First-principles data

| Crystal | System | Theory | Remark | Standard deviation over sites of the transition level above valence band (+1/0) [eV] |
|---|---|---|---|---|
| amorphous InGaZnO4 | Ca on Zn's site | HSE06 | this method failed its lab check; a learned potential made the glass; the carrier often lies away from the defect | 0.25 |